Simulation summary

Crystal & Space group & Method & Result \\
\hline
Ba4Pd2Ag5 & P2/m & r²SCAN & ρλ along the worst axis 37.1 ×10⁻¹⁶ Ω m² \\
Mn1 Ni1 Zn2 & No. 139 & r²SCAN & ρλ along the worst axis 10.6 ×10⁻¹⁶ Ω m²; degree of transport spin polarisation 53 % \\
TlBa3I2 & Immm & r2SCAN+rVV10 & ρλ along the worst axis 116 ×10⁻¹⁶ Ω m² \\
Ge4 Ir3 Rh1 Sr2 & No. 115 & r²SCAN & ρλ along the worst axis 70.9 ×10⁻¹⁶ Ω m² \\
Mg5 Zr3 & No. 123 & r²SCAN & ρλ along the worst axis 39.9 ×10⁻¹⁶ Ω m² \\
Ge3 Ni12 V1 & No. 123 & r²SCAN & ρλ along the worst axis 83.8 ×10⁻¹⁶ Ω m² \\
Sr2Pd4Ge3P & P-4m2 & r²SCAN & ρλ along the worst axis 57.5 ×10⁻¹⁶ Ω m² \\
B2 Ba3 Rh7 & No. 166 & r²SCAN & ρλ along the worst axis 25.2 ×10⁻¹⁶ Ω m² \\
Au6 Mg1 Sc5 & No. 71 & r²SCAN & ρλ along the worst axis 17.7 ×10⁻¹⁶ Ω m² \\
Ba1 Sn1 Zn1 & No. 194 & r²SCAN & ρλ along the worst axis 200 ×10⁻¹⁶ Ω m² \\
YPt10Bi & Pmmm & r²SCAN & ρλ along the worst axis 15.2 ×10⁻¹⁶ Ω m² \\
Ir1 Si3 U1 & No. 107 & r²SCAN & ρλ along the worst axis 33.5 ×10⁻¹⁶ Ω m² \\
Ba1 Ga1 Pt2 Zn1 & No. 119 & r²SCAN & ρλ along the worst axis 18.0 ×10⁻¹⁶ Ω m² \\
Ca8Au2N3 & C2/m & r²SCAN & ρλ along the worst axis 169 ×10⁻¹⁶ Ω m² \\
Ni1 P6 Rh1 & No. 12 & r²SCAN & ρλ along the worst axis 43.8 ×10⁻¹⁶ Ω m²; degree of transport spin polarisation -4 % \\
La4Ag2S & C2/m & r²SCAN & ρλ along the worst axis 43.9 ×10⁻¹⁶ Ω m²; degree of transport spin polarisation -4 % \\
Co3 Mg2 & No. 12 & r²SCAN & ρλ along the worst axis 18.1 ×10⁻¹⁶ Ω m²; degree of transport spin polarisation 74 % \\
Ba2 Ge2 Ir1 Ru1 & No. 115 & r2SCAN+rVV10 & ρλ along the worst axis 27.5 ×10⁻¹⁶ Ω m² \\
Au1 Cu1 Hf4 & No. 123 & r²SCAN & ρλ along the worst axis 39.4 ×10⁻¹⁶ Ω m² \\
Fe1 Ge1 Ir1 O6 & No. 163 & r2SCAN+U & ρλ along the worst axis 382 ×10⁻¹⁶ Ω m²; degree of transport spin polarisation 100 % \\
Ce1 Mg5 Ru2 & No. 138 & r²SCAN & ρλ along the worst axis 78.6 ×10⁻¹⁶ Ω m² \\
Bi2 Mn1 O8 Sb1 & No. 65 & r2SCAN+U & ρλ along the worst axis 80.2 ×10⁻¹⁶ Ω m² \\
TiMn2C & P4/nmm & r²SCAN & ρλ along the worst axis 243 ×10⁻¹⁶ Ω m²; degree of transport spin polarisation 9 % \\
B10 Nd2 Ni1 & No. 55 & r²SCAN & ρλ along the worst axis 34.6 ×10⁻¹⁶ Ω m² \\
Pd2TiAl & P4/mmm & r²SCAN & ρλ along the worst axis 15.9 ×10⁻¹⁶ Ω m² \\
Mo5As4 & I4/m & r²SCAN & ρλ along the worst axis 38.7 ×10⁻¹⁶ Ω m² \\
Au4 Ge4 Sr3 & No. 71 & r²SCAN & ρλ along the worst axis 48.2 ×10⁻¹⁶ Ω m² \\
Ga2 Y1 Zn10 & No. 69 & r²SCAN & ρλ along the worst axis 17.6 ×10⁻¹⁶ Ω m² \\
Si2 Y3 Zn3 & No. 63 & r²SCAN & ρλ along the worst axis 37.7 ×10⁻¹⁶ Ω m² \\
O9 Sc1 Sn2 Sr3 & No. 164 & r²SCAN & ρλ along the worst axis 49.3 ×10⁻¹⁶ Ω m²; degree of transport spin polarisation -97 % \\
Ca3Rh2Sb3 & Cmcm & r²SCAN & ρλ along the worst axis 37.9 ×10⁻¹⁶ Ω m² \\
Al3 Cu1 Gd3 Ge2 & No. 189 & r²SCAN & ρλ along the worst axis 31.5 ×10⁻¹⁶ Ω m² \\